Relaxed structures from a DFT study of the etch step *NbBr2 + *Br → NbBr3(g) (the Nb is an adatom, and takes Br from the terrace) on Nb(110) with 0.8 Br per nm² on its terrace

They can include metastable forms and reference structures, such as a clean host or a free molecule. Learned potentials proposed many of the starting structures, and made any amorphous part.

A slab (Br3Nb65), relaxed in r2SCAN+rVV10 with the first 32 atoms held:
68
Lattice="11.4108 0 0 -3.8036 10.7582 0 0 0 22.5" pbc="T T F"
Nb 0.951 1.345 6
Nb 3.804 1.345 6
Nb 6.656 1.345 6
Nb 9.509 1.345 6
Nb 0 4.034 6
Nb 2.853 4.034 6
Nb 5.705 4.034 6
Nb 8.558 4.034 6
Nb -0.951 6.724 6
Nb 1.902 6.724 6
Nb 4.755 6.724 6
Nb 7.607 6.724 6
Nb -1.902 9.413 6
Nb 0.951 9.413 6
Nb 3.804 9.413 6
Nb 6.656 9.413 6
Nb 0 0 8.329
Nb 2.853 0 8.329
Nb 5.705 0 8.329
Nb 8.558 0 8.329
Nb -0.951 2.69 8.329
Nb 1.902 2.69 8.329
Nb 4.755 2.69 8.329
Nb 7.607 2.69 8.329
Nb -1.902 5.379 8.329
Nb 0.951 5.379 8.329
Nb 3.804 5.379 8.329
Nb 6.656 5.379 8.329
Nb -2.853 8.069 8.329
Nb 0 8.069 8.329
Nb 2.853 8.069 8.329
Nb 5.705 8.069 8.329
Nb 2.807 4.031 10.615
Nb 5.691 4.02 10.583
Nb 8.599 3.999 10.604
Nb 0.952 9.444 10.621
Nb 0.956 1.332 10.651
Nb 6.691 1.335 10.705
Nb 9.528 1.316 10.661
Nb 3.799 1.364 10.681
Nb 0.006 4.046 10.65
Nb -0.952 6.735 10.699
Nb 1.872 6.741 10.703
Nb 4.728 6.752 10.691
Nb 7.617 6.754 10.656
Nb -1.904 9.408 10.653
Nb 3.794 9.421 10.685
Nb 6.661 9.408 10.653
Nb 6.717 5.403 12.709
Nb 2.813 0.02 12.888
Nb -0.875 2.651 12.902
Nb 1.894 2.735 12.911
Nb 4.721 2.775 12.908
Nb 0.855 5.401 12.941
Nb 3.723 5.351 12.934
Nb -3.781 10.715 12.914
Nb 4.821 10.701 12.915
Nb 7.775 2.674 12.964
Nb 9.547 5.247 12.968
Nb 5.726 8.116 13.033
Nb 8.511 8.11 12.993
Nb 0.038 8.205 12.966
Nb 2.759 8.166 12.957
Nb 1.877 10.749 12.976
Nb 5.641 4.556 14.734
Br -1.164 6.893 14.973
Br 6.243 1.895 15.079
Br 4.245 6.96 15.129

A slab (Br3Nb65), relaxed in r2SCAN+rVV10 with the first 32 atoms held:
68
Lattice="11.4108 0 0 -3.8036 10.7582 0 0 0 22.5" pbc="T T F"
Nb 0.951 1.345 6
Nb 3.804 1.345 6
Nb 6.656 1.345 6
Nb 9.509 1.345 6
Nb 0 4.034 6
Nb 2.853 4.034 6
Nb 5.705 4.034 6
Nb 8.558 4.034 6
Nb -0.951 6.724 6
Nb 1.902 6.724 6
Nb 4.755 6.724 6
Nb 7.607 6.724 6
Nb -1.902 9.413 6
Nb 0.951 9.413 6
Nb 3.804 9.413 6
Nb 6.656 9.413 6
Nb 0 0 8.329
Nb 2.853 0 8.329
Nb 5.705 0 8.329
Nb 8.558 0 8.329
Nb -0.951 2.69 8.329
Nb 1.902 2.69 8.329
Nb 4.755 2.69 8.329
Nb 7.607 2.69 8.329
Nb -1.902 5.379 8.329
Nb 0.951 5.379 8.329
Nb 3.804 5.379 8.329
Nb 6.656 5.379 8.329
Nb -2.853 8.069 8.329
Nb 0 8.069 8.329
Nb 2.853 8.069 8.329
Nb 5.705 8.069 8.329
Nb 0.964 1.347 10.609
Nb -0.002 4.039 10.626
Nb 2.798 4.038 10.603
Nb 5.685 4.029 10.587
Nb 8.605 4.014 10.639
Nb -0.944 6.733 10.649
Nb -1.904 9.412 10.649
Nb 6.686 1.339 10.721
Nb 9.525 1.314 10.687
Nb 3.794 1.365 10.683
Nb 1.876 6.743 10.678
Nb 4.728 6.746 10.661
Nb 7.629 6.749 10.657
Nb 0.946 9.429 10.659
Nb 3.802 9.423 10.713
Nb 6.671 9.398 10.704
Nb 6.716 5.413 12.723
Nb 2.808 0.021 12.888
Nb -0.868 2.658 12.903
Nb 1.865 2.732 12.908
Nb 4.702 2.792 12.903
Nb -1.808 5.334 12.919
Nb 0.824 5.428 12.917
Nb 3.706 5.376 12.92
Nb -0.027 8.114 12.91
Nb 4.799 10.72 12.934
Nb 0.094 0.043 12.961
Nb 5.693 0.012 12.967
Nb 7.745 2.676 12.967
Nb -2.803 8.054 12.999
Nb 2.749 8.159 12.974
Nb 5.672 8.012 13.092
Nb 5.556 4.578 14.743
Br 7.059 9.248 15.042
Br 6.197 1.935 15.098
Br 4.119 6.919 15.177

A slab (Br3Nb65), relaxed in r2SCAN+rVV10 with the first 32 atoms held:
68
Lattice="11.4108 0 0 -3.8036 10.7582 0 0 0 22.5" pbc="T T F"
Nb 0.951 1.345 6
Nb 3.804 1.345 6
Nb 6.656 1.345 6
Nb 9.509 1.345 6
Nb 0 4.034 6
Nb 2.853 4.034 6
Nb 5.705 4.034 6
Nb 8.558 4.034 6
Nb -0.951 6.724 6
Nb 1.902 6.724 6
Nb 4.755 6.724 6
Nb 7.607 6.724 6
Nb -1.902 9.413 6
Nb 0.951 9.413 6
Nb 3.804 9.413 6
Nb 6.656 9.413 6
Nb 0 0 8.329
Nb 2.853 0 8.329
Nb 5.705 0 8.329
Nb 8.558 0 8.329
Nb -0.951 2.69 8.329
Nb 1.902 2.69 8.329
Nb 4.755 2.69 8.329
Nb 7.607 2.69 8.329
Nb -1.902 5.379 8.329
Nb 0.951 5.379 8.329
Nb 3.804 5.379 8.329
Nb 6.656 5.379 8.329
Nb -2.853 8.069 8.329
Nb 0 8.069 8.329
Nb 2.853 8.069 8.329
Nb 5.705 8.069 8.329
Nb 6.694 1.308 10.642
Nb 5.707 4.058 10.586
Nb 4.736 6.775 10.604
Nb -1.9 9.418 10.648
Nb 0.944 9.403 10.65
Nb 3.798 9.413 10.627
Nb 6.659 9.399 10.606
Nb 0.972 1.337 10.703
Nb 3.787 1.316 10.654
Nb 9.545 1.34 10.686
Nb -0.008 4.034 10.714
Nb 8.576 4.008 10.722
Nb 2.827 4.055 10.659
Nb -0.967 6.724 10.658
Nb 1.874 6.743 10.677
Nb 7.585 6.728 10.683
Nb 4.746 2.622 12.718
Nb -0.9 2.661 12.94
Nb 6.541 5.396 12.906
Nb 3.779 5.475 12.923
Nb -0.052 8.08 12.913
Nb 5.657 8.089 12.912
Nb 8.523 8.109 12.89
Nb 2.762 8.177 12.921
Nb 1.978 10.682 12.919
Nb 4.813 10.691 12.903
Nb 7.673 2.565 12.969
Nb 0.831 5.446 12.972
Nb 9.492 5.387 12.963
Nb -0.921 10.724 12.999
Nb 7.601 10.651 12.955
Nb 1.949 2.746 13.091
Nb 5.14 3.98 14.744
Br 1.214 1.039 15.037
Br 7.834 4.276 15.104
Br 2.459 4.57 15.175

A slab (Br3Nb65, net moment 0.3 μB), relaxed in r2SCAN+rVV10 with the first 32 atoms held:
68
Lattice="11.4108 0 0 -3.8036 10.7582 0 0 0 22.5" pbc="T T F"
Nb 0.951 1.345 6
Nb 3.804 1.345 6
Nb 6.656 1.345 6
Nb 9.509 1.345 6
Nb 0 4.034 6
Nb 2.853 4.034 6
Nb 5.705 4.034 6
Nb 8.558 4.034 6
Nb -0.951 6.724 6
Nb 1.902 6.724 6
Nb 4.755 6.724 6
Nb 7.607 6.724 6
Nb -1.902 9.413 6
Nb 0.951 9.413 6
Nb 3.804 9.413 6
Nb 6.656 9.413 6
Nb 0 0 8.329
Nb 2.853 0 8.329
Nb 5.705 0 8.329
Nb 8.558 0 8.329
Nb -0.951 2.69 8.329
Nb 1.902 2.69 8.329
Nb 4.755 2.69 8.329
Nb 7.607 2.69 8.329
Nb -1.902 5.379 8.329
Nb 0.951 5.379 8.329
Nb 3.804 5.379 8.329
Nb 6.656 5.379 8.329
Nb -2.853 8.069 8.329
Nb 0 8.069 8.329
Nb 2.853 8.069 8.329
Nb 5.705 8.069 8.329
Nb 0.957 1.331 10.648
Nb 0.007 4.044 10.649
Nb 2.808 4.03 10.616
Nb 5.692 4.019 10.586
Nb 8.6 3.998 10.605
Nb 0.951 9.443 10.62
Nb 6.69 1.335 10.706
Nb 9.528 1.315 10.659
Nb 3.797 1.364 10.679
Nb -0.952 6.735 10.699
Nb 1.873 6.739 10.702
Nb 4.729 6.749 10.691
Nb 7.617 6.754 10.655
Nb -1.905 9.408 10.65
Nb 3.792 9.421 10.685
Nb 6.66 9.408 10.651
Nb 6.719 5.403 12.712
Nb 2.812 0.02 12.887
Nb -0.872 2.647 12.901
Nb 1.894 2.732 12.913
Nb 4.721 2.774 12.909
Nb 3.723 5.347 12.935
Nb 0.858 5.399 12.941
Nb -3.782 10.713 12.914
Nb 4.821 10.7 12.917
Nb 7.774 2.677 12.964
Nb 9.548 5.248 12.967
Nb 5.725 8.117 13.029
Nb 8.509 8.111 12.992
Nb 0.036 8.202 12.963
Nb 2.758 8.165 12.956
Nb 1.876 10.748 12.973
Nb 5.646 4.552 14.745
Br -1.171 6.898 14.972
Br 6.246 1.893 15.081
Br 4.258 6.964 15.127

A slab (Br3Nb65), relaxed in r2SCAN+rVV10 with the first 32 atoms held:
68
Lattice="11.4108 0 0 -3.8036 10.7582 0 0 0 22.5" pbc="T T F"
Nb 0.951 1.345 6
Nb 3.804 1.345 6
Nb 6.656 1.345 6
Nb 9.509 1.345 6
Nb 0 4.034 6
Nb 2.853 4.034 6
Nb 5.705 4.034 6
Nb 8.558 4.034 6
Nb -0.951 6.724 6
Nb 1.902 6.724 6
Nb 4.755 6.724 6
Nb 7.607 6.724 6
Nb -1.902 9.413 6
Nb 0.951 9.413 6
Nb 3.804 9.413 6
Nb 6.656 9.413 6
Nb 0 0 8.329
Nb 2.853 0 8.329
Nb 5.705 0 8.329
Nb 8.558 0 8.329
Nb -0.951 2.69 8.329
Nb 1.902 2.69 8.329
Nb 4.755 2.69 8.329
Nb 7.607 2.69 8.329
Nb -1.902 5.379 8.329
Nb 0.951 5.379 8.329
Nb 3.804 5.379 8.329
Nb 6.656 5.379 8.329
Nb -2.853 8.069 8.329
Nb 0 8.069 8.329
Nb 2.853 8.069 8.329
Nb 5.705 8.069 8.329
Nb 0.948 1.316 10.614
Nb 5.673 4.013 10.621
Nb 8.599 4.017 10.63
Nb 7.612 6.744 10.628
Nb -1.895 9.412 10.614
Nb 6.672 9.403 10.629
Nb 6.682 1.332 10.724
Nb 9.525 1.317 10.664
Nb 3.804 1.36 10.711
Nb 0.002 4.041 10.65
Nb 2.805 4.04 10.657
Nb -0.957 6.737 10.651
Nb 1.881 6.74 10.707
Nb 4.726 6.758 10.674
Nb 0.946 9.422 10.654
Nb 3.793 9.421 10.692
Nb 6.702 5.397 12.72
Nb -0.886 2.639 12.9
Nb 1.817 2.654 12.91
Nb -1.857 5.348 12.914
Nb 0.784 5.444 12.938
Nb -0.054 8.126 12.919
Nb 8.549 8.086 12.929
Nb -3.746 10.694 12.903
Nb -0.98 10.735 12.905
Nb 4.855 10.68 12.913
Nb 7.757 2.69 12.966
Nb 4.733 2.753 12.978
Nb 3.728 5.41 13.003
Nb 2.759 8.149 12.975
Nb 5.741 8.107 13.001
Nb 1.895 10.743 12.966
Nb 5.684 4.54 14.811
Br 6.326 1.834 15.099
Br 3.031 3.733 15.081
Br 4.392 7.092 15.149

A slab (Br3Nb65), relaxed in r2SCAN+rVV10 with the first 32 atoms held:
68
Lattice="11.4108 0 0 -3.8036 10.7582 0 0 0 22.5" pbc="T T F"
Nb 0.951 1.345 6
Nb 3.804 1.345 6
Nb 6.656 1.345 6
Nb 9.509 1.345 6
Nb 0 4.034 6
Nb 2.853 4.034 6
Nb 5.705 4.034 6
Nb 8.558 4.034 6
Nb -0.951 6.724 6
Nb 1.902 6.724 6
Nb 4.755 6.724 6
Nb 7.607 6.724 6
Nb -1.902 9.413 6
Nb 0.951 9.413 6
Nb 3.804 9.413 6
Nb 6.656 9.413 6
Nb 0 0 8.329
Nb 2.853 0 8.329
Nb 5.705 0 8.329
Nb 8.558 0 8.329
Nb -0.951 2.69 8.329
Nb 1.902 2.69 8.329
Nb 4.755 2.69 8.329
Nb 7.607 2.69 8.329
Nb -1.902 5.379 8.329
Nb 0.951 5.379 8.329
Nb 3.804 5.379 8.329
Nb 6.656 5.379 8.329
Nb -2.853 8.069 8.329
Nb 0 8.069 8.329
Nb 2.853 8.069 8.329
Nb 5.705 8.069 8.329
Nb 0.954 1.338 10.616
Nb 9.535 1.357 10.614
Nb 0.015 4.023 10.628
Nb 2.836 4.023 10.628
Nb 5.734 4.002 10.63
Nb 4.764 6.762 10.621
Nb 3.789 1.345 10.652
Nb 6.65 1.341 10.65
Nb 8.589 4.028 10.664
Nb -0.961 6.732 10.692
Nb 1.861 6.74 10.674
Nb 7.627 6.704 10.724
Nb -1.912 9.415 10.655
Nb 0.93 9.427 10.707
Nb 6.642 9.408 10.712
Nb 3.783 9.456 10.656
Nb 3.802 5.33 12.72
Nb 0.011 0.035 12.905
Nb 2.78 0.032 12.921
Nb 5.587 0.136 12.939
Nb 8.562 0.091 12.91
Nb 7.675 2.645 12.899
Nb -0.874 2.658 12.903
Nb 1.881 2.692 12.927
Nb 4.797 2.657 12.917
Nb -1.794 5.311 12.911
Nb 6.704 5.238 12.966
Nb 0.927 5.334 13
Nb -2.841 8.08 12.967
Nb -0.106 8.131 12.975
Nb 2.799 8.13 13.003
Nb 5.639 8.068 12.979
Nb 4.271 6.576 14.811
Br 1.434 6.943 15.148
Br 7.037 6.872 15.1
Br 4.147 9.346 15.081

A slab (Br3Nb65), relaxed in r2SCAN+rVV10 with the first 32 atoms held:
68
Lattice="11.4108 0 0 -3.8036 10.7582 0 0 0 22.5" pbc="T T F"
Nb 0.951 1.345 6
Nb 3.804 1.345 6
Nb 6.656 1.345 6
Nb 9.509 1.345 6
Nb 0 4.034 6
Nb 2.853 4.034 6
Nb 5.705 4.034 6
Nb 8.558 4.034 6
Nb -0.951 6.724 6
Nb 1.902 6.724 6
Nb 4.755 6.724 6
Nb 7.607 6.724 6
Nb -1.902 9.413 6
Nb 0.951 9.413 6
Nb 3.804 9.413 6
Nb 6.656 9.413 6
Nb 0 0 8.329
Nb 2.853 0 8.329
Nb 5.705 0 8.329
Nb 8.558 0 8.329
Nb -0.951 2.69 8.329
Nb 1.902 2.69 8.329
Nb 4.755 2.69 8.329
Nb 7.607 2.69 8.329
Nb -1.902 5.379 8.329
Nb 0.951 5.379 8.329
Nb 3.804 5.379 8.329
Nb 6.656 5.379 8.329
Nb -2.853 8.069 8.329
Nb 0 8.069 8.329
Nb 2.853 8.069 8.329
Nb 5.705 8.069 8.329
Nb 0.955 1.336 10.638
Nb -0.004 4.037 10.647
Nb 2.808 4.031 10.611
Nb 5.701 4.037 10.628
Nb -0.944 6.748 10.621
Nb -1.905 9.422 10.615
Nb 0.94 9.42 10.638
Nb 6.664 9.413 10.637
Nb 6.685 1.328 10.704
Nb 9.522 1.332 10.688
Nb 3.794 1.358 10.674
Nb 8.594 4.009 10.694
Nb 1.884 6.739 10.674
Nb 7.602 6.736 10.672
Nb 4.743 6.752 10.687
Nb 3.792 9.417 10.684
Nb 6.675 5.422 12.844
Nb 2.794 0.017 12.904
Nb -0.832 2.634 12.927
Nb 1.873 2.724 12.919
Nb 4.674 2.725 12.883
Nb -1.783 5.391 12.915
Nb 0.837 5.444 12.905
Nb 3.729 5.373 12.929
Nb -2.861 8.128 12.888
Nb -0.041 8.126 12.901
Nb -3.747 10.717 12.911
Nb 1.893 10.719 12.943
Nb 4.831 10.688 12.906
Nb 7.713 2.624 13.049
Nb 5.722 8.106 13.005
Nb 2.738 8.159 12.974
Nb 5.36 4.354 14.809
Br 6.067 1.692 15.091
Br 8.188 4.516 15.071
Br 4.276 6.982 15.116
